The (001) surface of beta-SbO2 [C2/c] (9.1 Å film) was studied in PET-OMat-S (machine-learned potential), where its γ_surf equals 1.03 J m⁻².

Within SevenNet-0 (machine-learned potential), a (010)-oriented Cu2I3 surface [Cc] (18.4 Å film) is found to have a γ_surf of 0.07 J m⁻².

The (11-20) surface of Rb2RhF6 [P-3m1] (11.8 Å film) was studied in WC (remark: doubtful: it includes the strain energy of another functional's geometry), where its γ_surf equals 0.33 J m⁻².

Within PBEsol, the (010) surface of GaAl2PSb2 [Cm] (4.2 Å film) is found to have a γ_surf of 0.56 J m⁻².

Within r2SCAN, a (11-20)-oriented Na2ZrTeO6 surface [R-3] (8.3 Å film) is found to have a γ_surf of 1.45 J m⁻².

a (010)-oriented Pt3Pd2Ga surface [C2/m] (12.5 Å film) was studied in PET-MAD-S 1.6 (machine-learned potential), where its γ_surf equals 1.84 J m⁻².

Within CHGNet 0.3.0 (machine-learned potential), a (100)-oriented tetragonal double perovskite Ba2HoTaO6 surface (5.9 Å film) (remark: doubtful) is found to have a γ_surf of 0.78 J m⁻².

Within r2SCAN, a (101)-oriented Nb2Co2In surface [P4/mbm] (8.4 Å film) is found to have a γ_surf of 2.17 J m⁻².

Within MS-B86bl, a (001)-oriented Pd2Au4In3 surface [C2/c] (10.2 Å film) (remark: doubtful: it includes the strain energy of another functional's geometry) is found to have a γ_surf of 0.73 J m⁻².

Within SevenNet-l3i5 (machine-learned potential), a (100)-oriented Be2Zn3SSe4 surface [I-4m2] (7.6 Å film) is found to have a γ_surf of 0.34 J m⁻².

a (010)-oriented In4GaPSb4 surface [Cm] (6.7 Å film) was studied in r2SCAN, where its γ_surf equals 0.51 J m⁻².

a (010)-oriented NaNiO2 surface [Pmmn] (11.3 Å film) was studied in r2SCAN, where its γ_surf equals 0.24 J m⁻².

Within PBEsol, a (11-20)-oriented HgGeSe surface [P3m1] (9.8 Å film) is found to have a γ_surf of 0.24 J m⁻².

Within r2SCAN, the (10-10) surface of WCoGe [P-62m] (10.4 Å film) (remark: doubtful: the cells may differ in a second way, such as a distortion that only some of them made, so their differences needn't come from the stated change) is found to have a γ_surf of 2.49 J m⁻².

The (100) surface of Mg2B [C2/m] (10.8 Å film) was studied in PBEsol, where its γ_surf equals 1.18 J m⁻².

Within PBEsol, the (100) surface of TiAgAl2 [I-4m2] (9.7 Å film) is found to have a γ_surf of 1.78 J m⁻².

a (001)-oriented CoRuP2 surface [P2_1/m] (11.5 Å film) was studied in r2SCAN, where its γ_surf equals 1.71 J m⁻².

Within r2SCAN+SOC, a (100)-oriented HfCuSi2 surface [P4/nmm] (3.7 Å film) is found to have a γ_surf of 1.69 J m⁻².

Within r2SCAN, a (100)-oriented PbZrO3 surface [P2_1/c] (13.9 Å film) is found to have a γ_surf of 0.46 J m⁻².

Within r2SCAN, a (001)-oriented Sr2ZnO3 surface [C2/c] (17.7 Å film) is found to have a γ_surf of 1.10 J m⁻².

a (100)-oriented Hf2Rh2In surface [P4/mbm] (11.3 Å film) was studied in PBEsol, where its γ_surf equals 1.91 J m⁻².

a (100)-oriented Ti4MoIr3 surface [I4/mmm] (8.8 Å film) was studied in HSE06 (remark: doubtful: it includes the strain energy of another functional's geometry), where its γ_surf equals 2.51 J m⁻².

Within LDA, a (10-10)-oriented SrRh2 surface [P6_3/mmc] (14.0 Å film) (remark: doubtful: it includes the strain energy of another functional's geometry) is found to have a γ_surf of 1.57 J m⁻².

The (010) surface of CsBC2F8 [P21/m] (7.5 Å film) was studied in AM05 (remark: doubtful: it includes the strain energy of another functional's geometry), where its γ_surf equals 0.07 J m⁻².

a (100)-oriented Na4GaI5 surface [C2/m] (6.6 Å film) was studied in SCAN (remark: doubtful: it includes the strain energy of another functional's geometry), where its γ_surf equals 0.32 J m⁻².

Within r2SCAN+D4, the (110) surface of Mg2Ga2Al3 [C2/m] (11.2 Å film) (remark: doubtful: it includes the strain energy of another functional's geometry) is found to have a γ_surf of 1.07 J m⁻².

Within LDA, the (010) surface of Cu2O3 [Fdd2] (14.9 Å film) (remark: doubtful: it includes the strain energy of another functional's geometry) is found to have a γ_surf of 1.44 J m⁻².

a (10-10)-oriented RuIr surface [P-3m1] (9.4 Å film) was studied in PET-OMAD-S (machine-learned potential), where its γ_surf equals 2.98 J m⁻².

a (100)-oriented GaAl3BAs5 surface [Imm2] (7.7 Å film) was studied in PET-MAD-S 1.6 (machine-learned potential), where its γ_surf equals 0.78 J m⁻².

Within LDA, a (10-10)-oriented alpha-CuGaO2 surface (6.0 Å film) (remark: doubtful: it includes the strain energy of another functional's geometry) is found to have a γ_surf of 1.87 J m⁻².

a (100)-oriented Hf2Ti4In3 surface [C2/m] (6.9 Å film) was studied in HSEsol (remark: doubtful: it includes the strain energy of another functional's geometry), where its γ_surf equals 1.89 J m⁻².

a (11-20)-oriented In5NP4 surface [R3m] (4.0 Å film) was studied in r2SCAN+D3(BJ)-ATM, where its γ_surf equals 0.60 J m⁻².